Computed values

formula, space group, method, remark, result
monoclinic Sc2InAlN4, Cm, r2SCAN, -, theoretical E_g 1.73 eV
In5N2As3, C2, PET-MAD-S 1.6 (machine-learned potential), -, V/N 22.3 Å³/atom
TaRuCo2, P4/mmm, PET-OMat-S (machine-learned potential), without LO-TO splitting, ω_max(Γ) 233 cm-1
HfGeO4, P-4m2, HSE03, -, theoretical direct band gap 2.340 eV